Simulation summary

optB88-vdW gives a neutral vacant chromium site in AlCrF6 (space group P-31c) (relative to the pure elements, supercell of 48 atoms) (remark: doubtful: it includes the strain energy of another functional's geometry) a formation enthalpy of 11.1 eV.

LDA gives a neutral vacant arsenic site (8-fold site) in As4K7Ta (space group Pmn21) (relative to the pure elements, supercell of 24 atoms) (remark: doubtful: it includes the strain energy of another functional's geometry) a formation enthalpy of 3.6 eV.